Computed values

[r2SCAN] La2RhGa2 (space group C2/m): free-carrier plasma energy without interband screening = 2.88 eV, minimum unscreened plasma energy over polarizations = 2.01 eV, lowest-energy plasmon = 12.40 eV, −ε′/ε″ (633 nm) = 0.31, absorptance averaged over the solar spectrum in the opaque limit = 43 %, daylight transmittance of a 10 nm film = 33 %
[r2SCAN] NbMnCo2 (space group Fm-3m): ⟨q_Bader⟩(Nb) = 1.05 e, ⟨q_Bader⟩(Mn) = 0.39 e, ⟨q_Bader⟩(Co) = -0.72 e